Simulation summary

IrNiSi (space group P4/nmm) by HSE06 (remark: doubtful: it includes the strain energy of another functional's geometry) -> energy of formation -0.56 eV per atom
AgCuIn2Te4 (space group I-4) by HSE06 (remark: doubtful: it includes the strain energy of another functional's geometry) -> energy of formation -0.42 eV per atom
Al4Cr3 (space group I4/mmm) by LDA (remark: doubtful: it includes the strain energy of another functional's geometry) -> energy of formation -0.08 eV per atom
Cu5La (space group F-43m) by BEEF-vdW -> energy of formation -0.14 eV per atom [lab value: Cu5La (P6/mmm): formation enthalpy = -75.7 kJ/mol, or -0.131 eV/atom (298 K)]
AlCaCuSe3 (space group Cm) by SevenNet-l3i5 (machine-learned potential) -> energy of formation -0.97 eV per atom
SnPb3S3Te (space group Amm2) by PBEsol -> energy of formation -0.45 eV per atom
ordered In0.5Ga1.5NAs (space group P3m1) by PET-OMAD-S (machine-learned potential) -> energy of formation -0.12 eV per atom
Cu6NiGe (space group P-6m2) by HSE06 (remark: doubtful: it includes the strain energy of another functional's geometry) -> energy of formation 0.02 eV per atom
RuScNaH6 (space group F-43m) by r²SCAN -> energy of formation -0.50 eV per atom
Hg2SiSe4 (space group I-42m) by PBEsol -> energy of formation -0.30 eV per atom
FeV3Sc2 (space group P6_3/mmc) by r²SCAN -> energy of formation 0.15 eV per atom
NbSi4C5 (space group R3m) by PBEsol -> energy of formation -0.07 eV per atom
PdHf3 (space group Pm-3n) by SCAN (remark: doubtful: it includes the strain energy of another functional's geometry) -> energy of formation -0.35 eV per atom
RbAs4N3O6 (space group P6/mmm) by rev-vdW-DF2 -> energy of formation -1.02 eV per atom
GaIn5P5Sb (space group Pmm2) by HSE06 (remark: doubtful: it includes the strain energy of another functional's geometry) -> energy of formation -0.29 eV per atom
CuPS3 (space group P4_2/mnm) by r²SCAN -> energy of formation -0.33 eV per atom
Al6Ga2Rh (space group P-62m) by MACE-MPA-0 (machine-learned potential) -> energy of formation -0.26 eV per atom
In5P2As3 (space group I-4m2) by PET-MAD-S 1.6 (machine-learned potential) -> energy of formation -0.37 eV per atom
ordered YAgSe0.75S0.25Te (space group Pm) by PBEsol -> energy of formation -1.08 eV per atom
InNa5F8 (space group I-4) by rSCAN (remark: doubtful: it includes the strain energy of another functional's geometry) -> energy of formation -2.90 eV per atom
IrCo2NiGe4 (space group Pm) by r2SCAN+rVV10 -> energy of formation -0.21 eV per atom
ordered SrPd2As1.5Sb0.5 (space group P-4m2) by r²SCAN -> energy of formation -0.82 eV per atom
Ca3Sr3SeTeS4 (space group C2) by PET-MAD-S 1.6 (machine-learned potential) -> energy of formation -2.35 eV per atom
NiCo2Fe (space group I-4m2) by r²SCAN -> energy of formation -0.06 eV per atom
Pt5Zn3 (space group Pbam) by PBEsol -> energy of formation -0.43 eV per atom
RuMn5 (space group Amm2) by PET-OMat-S (machine-learned potential) -> energy of formation 0.00 eV per atom
CuNa4P2 (space group R-3m) by HSE06 (remark: doubtful: it includes the strain energy of another functional's geometry) -> energy of formation -0.28 eV per atom
CCl2F3I (space group Cmce) by r2SCAN+D3(BJ) -> energy of formation -1.13 eV per atom
ZnInSbSe (space group R3m) by LDA (remark: doubtful: it includes the strain energy of another functional's geometry) -> energy of formation -0.24 eV per atom
WMoRu2 (space group P4/mmm) by MS2 -> energy of formation 0.06 eV per atom
SnMg2S4 (space group Cmc2_1) by HSE06 -> energy of formation -0.99 eV per atom
Bi2FeNb6 (space group P-62m) by PET-OMat-S (machine-learned potential) -> energy of formation 0.16 eV per atom